Computed values

With PBE, we obtain for YHf in C2/m (remark: doubtful: it includes the strain energy of another functional's geometry) an energy of mixing from Y and Hf in the P63/mmc structure of 160.7 meV/atom.